DFT results

In2GaAlAs4 (space group I-42m, No. 121) | PET-MAD-S 1.6 (machine-learned potential) | atomic volume: 25.5 Å³ per atom
LiVS3 (space group P1, No. 1) | DFT-PBEsol (remark: doubtful: it relaxed to a cell whose proportions differ from the given one's by over 8%) | atomic volume: 21.1 Å³ per atom